Simulation summary

At the r2SCAN+rVV10 level, In3 supported on trimethylsilylated α-cristobalite SiO2(101) with OSiMe3 and OH surface densities of 2.4 and 2.4 nm⁻², respectively (prior to any reaction with the substrate) (remark: this method missed its lab check; may include a change of the surface itself; an atom lies within the surface; the flat form isn't level) shows a relative energy of the upright or heaped isomer with respect to the flat-lying isomer of -0.33 eV.